Computed values

crystal	space group	theory	result	experiment
ErOBr	P4/nmm, No. 129	r2SCAN+rVV10	volume 19.6 Å³ per atom	-
SrMgAu2Zn2	P-3m1, No. 164	r²SCAN	interband part of Im ε(ω) at a photon energy of 3 eV 12; interband part of Im ε(ω) at a photon energy of 5 eV 4.0	-
La2Ir4InSn3	P-4m2	r²SCAN	⟨q_Bader⟩(La) 1.66 e; ⟨q_Bader⟩(Ir) -1.30 e; ⟨q_Bader⟩(In) 0.49 e; ⟨q_Bader⟩(Sn) 0.47 e	-
SrNpIrO6	P-31c	r²SCAN	magnetic moment 0.00 Bohr magnetons per atom	-
BaMgGa2Al	I-4m2, No. 119	r²SCAN	E_f -0.43 eV per atom	-
Ca3Cu2Al9	Immm, No. 71	r²SCAN	colour parameter L* 81; CIELAB a* 3; CIELAB yellow-blue coordinate b* -2; chroma (C*_ab) 3	-
Cu3(TeO3)2Br2	C2/m, No. 12	r2SCAN+U+rVV10	minimum tellurium–oxygen bond distance d_min 1.84 Å; minimum copper–oxygen bond distance d_min 1.90 Å; minimum copper–bromine bond distance d_min 2.46 Å	-
Ra2CdAs2	Cmc21	r2SCAN+rVV10 shifted to the HSE06 gap	refractive index in the long-wavelength limit 3.13; high-frequency relative permittivity 9.80; optical constant n at 589 nm 3.69; Δn (long-wavelength limit) 0.011; birefringence value (Δn) at λ = 589 nm 0.340; photon energy at which the direct absorption coefficient reaches 1 μm⁻¹ 0.95 eV	-
BiGaRuO6	P42nm, No. 102	r²SCAN	incompressibility 179 GPa	-
CsTlTcF6	P42nm, No. 102	r²SCAN	Tc local moment 1.73 μB	-
CaMgSn	P-62m, No. 189	r²SCAN	⟨q_Bader⟩(Ca) 1.36 e; ⟨q_Bader⟩(Mg) 1.40 e; ⟨q_Bader⟩(Sn) -2.75 e	-
MnPS3	C2/m	HSE	calculated minimum direct energy gap 3.00 eV	band gap = 3.0 eV (monoclinic)